Computed values

formula & symmetry & system & functional & result \\
\hline
W3Nb & Immm & under an applied pressure of 4 GPa & r²SCAN & density of states N(E) averaged over approximately EF ± 0.2 eV 0.370 states/eV per atom; average band velocity magnitude at EF 8.115 10⁵ m/s \\
Al3V2 & C2/m & - & HSE & density of states N(E) averaged over approximately EF ± 0.2 eV 0.223 states/eV per atom \\
PdTa2Sb3 & P-4m2 & - & AM05 & density of states N(E) averaged over approximately EF ± 0.2 eV 0.652 states/eV per atom \\
GaNiPt2 & P4/mmm & applied [001]–[100] shear of +4.5% & SCAN+rVV10 & density of states N(E) averaged over approximately EF ± 0.2 eV 0.403 states/eV per atom; average band velocity magnitude at EF 3.663 10⁵ m/s; spin polarization near the Fermi level -48.70 %; maximum local spin moment 0.764 μB \\
AlW2 & I4/mmm & in the V2Al lattice & OFR2 & density of states N(E) averaged over approximately EF ± 0.2 eV 0.816 states/eV per atom; average band velocity magnitude at EF 3.406 10⁵ m/s \\
PdRuSc2 & P4/mmm & in the Sc2RuNi lattice & GGA-PBEsol & density of states N(E) averaged over approximately EF ± 0.2 eV 0.312 states/eV per atom; Drude plasma energy ħω_p averaged over directions 4.318 eV; Drude plasma frequency for light polarized in the basal plane 3.894 eV; c-axis Drude plasma frequency 5.061 eV; direction-averaged ρλ 18.06 10⁻¹⁶ Ω m²; in-plane ρ0 × λ (⊥ c) 20.97 10⁻¹⁶ Ω m² \\
InB4N2As3 & R3m & - & GGA-PBEsol & density of states N(E) averaged over approximately EF ± 0.2 eV 0.135 states/eV per atom \\
Ag2CuIn & Pmmm & - & DFT-LDA & density of states N(E) averaged over approximately EF ± 0.2 eV 0.287 states/eV per atom; average band velocity magnitude at EF 11.55 10⁵ m/s \\
InAg3 & P63/mmc & in the Pd3In lattice & GGA-PBEsol & density of states N(E) averaged over approximately EF ± 0.2 eV 0.267 states/eV per atom \\
Hf3Si2 & P4/mbm & (110) plane strained biaxially by -3%, remaining dimensions unchanged & HSE & density of states N(E) averaged over approximately EF ± 0.2 eV 0.517 states/eV per atom; E_strained − E_unstrained 38.37 meV/atom; average of the two in-plane principal stresses (tension taken as positive) -12.01 GPa \\
CuPdSrGe2 & I-4m2 & under an applied pressure of 12 GPa & GGA-PBEsol & density of states N(E) averaged over approximately EF ± 0.2 eV 0.455 states/eV per atom \\
Ti2SiC & P4/mmm & uniaxial strain ε = -1% along [100] & AM05 & density of states N(E) averaged over approximately EF ± 0.2 eV 0.220 states/eV per atom; average band velocity magnitude at EF 3.372 10⁵ m/s \\
VMoSSe3 & P3m1 & on the lattice of TaMoSSe3 & rev-vdW-DF2 & density of states N(E) averaged over approximately EF ± 0.2 eV 0.223 states/eV per atom; spin polarization near the Fermi level -47.98 %; maximum local spin moment 0.902 μB \\
Ru3Mo5 & P4/mmm & - & r²SCAN & density of states N(E) averaged over approximately EF ± 0.2 eV 1.174 states/eV per atom \\
Sn2Mg2Sr & I4/mmm & - & r2SCAN+SOC & density of states N(E) averaged over approximately EF ± 0.2 eV 0.293 states/eV per atom \\
GaAgZn2Sr & I4mm & - & optB88-vdW & density of states N(E) averaged over approximately EF ± 0.2 eV 0.493 states/eV per atom \\